DFT results

We ran ωB97M-V/SMD//B3LYP-D4 with no outer waters on the aqueous conversion of [Fe(HP2O7)(OH)(H2O)3]⁻ (octahedral, sextet, ligand bound by 2 phosphoryl O, protonated at phosphoryl O) to [Fe(P2O7)(H2O)4]⁻ (octahedral, sextet, ligand bound by 2 phosphoryl O) (balanced by liquid water; ligand, in any protonation state: pyrophosphate) (remark: not checked against measurements) and found that its Gibbs energy change under standard-state conditions at 25 °C is 6.7 kJ/mol.
We ran a mean-field microkinetic model on optB88-vdW//rev-vdW-DF2 (worse than guessing on published processes) on the RuH2(PF3)4–purge–SiH3Cl–purge sequence for thermal atomic layer deposition of RuSi on RuSi(110) (CsCl prototype, Ru/Si surface termination) (doses: 10 Pa for 2 s then 100 Pa for 10 s, with 5 s purges) (remark: this model missed its lab check; growth from the precursor alone may be false; some by-products' volatility is assumed; saturation is unsure, as dense layers rebuild the surface; no growth of RuSi, with solid RuP favoured; that may be false, as this functional puts deposition too far uphill; not yet steady) and found that its net GPC (Ru, 100 °C) is 0.0070 atoms/nm² and its net GPC (Si, 100 °C) is 0.00 atoms/nm².
We ran optB88-vdW//r²SCAN+rVV10 on the reaction C3H7Cl2Si* → C3H7* + Cl2Si* at a full inhibitor layer of trichloro(propyl)silane (bound by Si(nPr)Cl3 → SiC3H7Cl2* + Cl*; 2.0 per nm²) on bare Cu(111) slab (in-plane cell area 1.48 nm²) (remark: r2SCAN+rVV10 missed its lab check on layers' densities and losses; an unconfirmed saddle) and found that its activation energy barrier is 1.53 eV.
When the point defect As_{i} in alpha-Al2O3 (net charge +3 per defect, number density 1 x 10^20/cm^3, scattering by free charge carriers excluded) is calculated with r²SCAN + T-matrix and Boltzmann transport (remark: this method missed its lab check on dopants that give free carriers; the defect's scattering is probably a little low), the in-plane (⊥ c) lattice thermal conductivity at 300 K is 25.3 W/m·K and the c-axis lattice thermal conductivity κ_L at 300 K is 26.4 W/m·K.
We ran DFT (r2SCAN) on polar o-HfO2 with 3.12% of the cations replaced by Ba and 1.56% of the O sites left vacant as compensation ((111)-oriented film at 0% epitaxial strain, biaxial, one Hf31BaO63 special quasirandom structure, uniform switching through the t-phase) (remark: not checked against measurements; the tetragonal structure is distorted) and found that its barrier height for polarization switching is 73.8 meV per formula unit, its total energy change on polarization reversal with the dopant configuration frozen is 51.9 meV per formula unit and its spontaneous polarisation along c, taken as half the switched charge is 47.1 μC/cm².
We ran RPBE//rev-vdW-DF2 on the reaction Mo(PhEt)* → Mo(cyclo[C(CHCH3)CHCHCHCHCH])* + H* on Mo(110) (PhEt: ethylbenzene) and found that its activation barrier relative to the adsorbed reactant is 0.72 eV.
We ran DFT-LDA on Mn at the Σ9 (221)[1-10] symmetric tilt grain boundary in fcc Ir (substituting for Ir, 4.51 solute atoms per nm²) and found that its m_Mn, magnetic moment of the Mn solute is 2.38 μB.
When O_i in a-In-Ga-Zn-O (In:Ga:Zn = 3:1:1) (where, in charge state 0, a peroxide bond joins an O lying 2.23 and 2.26 Å from two In atoms to an O lying 2.08 Å from In and 2.14 Å from Ga) is calculated with HSE06 (relaxed in HSE06) (remark: a learned potential made the glass; not checked against measurements, and a related check on crystals missed; one site in one model), the U_eff is -1.01 eV.
When the etch step HCl(g) → Cl (on 3 In) + H (on 1 O) (HCl splitting its H-Cl bond, starting over In and O) on bixbyite In2O3(111) after fluorination to 3.4 bridging F atoms per nm² (A_cell = 1.78 nm²) is calculated with r²SCAN+rVV10 (remark: not checked against measurements), the reactant adsorption energy (negative if bound) is -0.43 eV and the energy of the product state with respect to the non-interacting reactants is -1.76 eV.
When Ru_5 on clean TaC(100) (most favorable adsorption geometry found, cluster unreacted with the surface) is calculated with DFT (PBEsol) (remark: the same calculation in r2SCAN+rVV10 missed its lab check), the binding energy per atom relative to isolated adatoms (positive = bound) is 0.84 eV, the adatom detachment energy (one atom, final state an isolated adatom) is 0.98 eV, the energy per atom above the bulk-metal reference is 1.27 eV, the E_bind per atom, free-atom reference (positive = stable) is 6.50 eV and the energy required to break up into separate 3- and 2-atom clusters on the surface is 1.13 eV.
When the Al vacancy on Al-terminated CsCl-type NiAl(100) (ideal cut, lowest-energy termination) is calculated with DFT (PBEsol) (remark: not checked against measurements; this ideal face wouldn't be stable in equilibrium), the ΔE_f^eff vs. stoichiometric bulk at 300 °C is -0.13 eV.
When an In atom (bonded to 6 O; 2.74 Å from the defect) at interstitial H (charge -1; as a hydroxyl; nearest metals In at 2.6 Å, Zn at 2.6 Å, Ga at 2.7 Å, In at 2.7 Å and In at 2.7 Å) in amorphous InGaZnO4 is calculated with DFT (r2SCAN) (remark: such values missed their lab check, which had only other elements; a learned potential made the glass; metals trap two of the electrons, and in HSE06 such forms are almost never as stable as charge +1), the ¹¹⁵In NMR quadrupolar coupling parameter C_Q is -192 MHz and the EFG tensor asymmetry is 0.14.